compound  case  method  remark  result
Mo substituting for Ni at the Σ5 (310)[001] symmetric tilt grain boundary in CsCl-type NiAl  one solute atom per 0.78 nm²  RPBE  not checked against measurements  energy of the solute at its most stable segregation site minus that on a substitutional site in bulk NiAl -1.02 eV
Cl substituting for Ni at the coincidence interface of NiAl(110) with Si-terminated 3C-SiC(111)  one solute atom per 1.16 nm², matched at 10:14 surface cells, rotated by 10.9°, SiC strained by 1.4% and -0.6%  RPBE  not checked against measurements; an idealized interface, with no sites tried inside the SiC  energy of the solute at its most stable segregation site minus that on a substitutional site in bulk NiAl -2.36 eV
Si_Al at the NiAl(110)//Ru(0001) CSL interface  substituting on the most compressed Al site, one solute atom per 0.93 nm², matched at 8:15 surface cells, rotated by 30°, Ru strained by -0.2% and -2.2%  r2SCAN  not checked against measurements; an idealized interface, with no sites tried inside the Ru  solute segregation energy, referenced to a substitutional site in bulk NiAl (negative values favour segregation) -0.19 eV
Si substituting for Al at the coincidence interface of NiAl(110) with Ta-terminated WC-type TaN(0001)  one solute atom per 1.51 nm², matched at 13:20 surface cells, rotated by 16.1°, TaN strained by 1.5% and -0.6%  RPBE  not checked against measurements; an idealized interface, with no sites tried inside the TaN  energy of the solute at its most stable segregation site minus that on a substitutional site in bulk NiAl -0.74 eV
Si on the Al site at the coincidence interface between NiAl(110) and O-terminated α-quartz SiO2(0001)  solute at an Al site, 1.4 Å from the interface plane, 1.74 nm² of interface per solute atom, matching 15:8 surface unit cells, rotated 30°, SiO2 at 2.9% and 0.8% strain  r2SCAN  not checked against measurements; an idealized interface, with no sites tried inside the SiO2; the partner has distorted  solute segregation energy, referenced to a substitutional site in bulk NiAl (negative values favour segregation) -0.54 eV